We ran GGA-PBEsol on Zn₂MgSrH₄F₄ (space group Cmmm) and found that its energy of formation is -1.51 eV per atom.